We ran PBE on CuAu-ordered InGaP2 (+1% (001) biaxial strain) (remark: doubtful) and found that its average ε∞ is 11.94.
We ran r2SCAN on Ag3Bi2SbS6 (P-3m1, No. 164) and found that its formation energy from the elements is -0.28 eV per atom.
When CoAu2AgSn4 (P2/m, No. 10) is calculated with vdW-DF-C09, the electronic DOS in a window of about ±0.2 eV centered on the Fermi energy is 0.579 states/eV per atom and the largest atomic spin magnetic moment is 0.013 μB.
When Sb3B5N8 (P3m1, No. 156) (constrained to the Al3B5N8 lattice) is calculated with PBE+D3(BJ), the electronic DOS in a window of about ±0.4 eV centered on the Fermi energy is 0.141 states/eV per atom.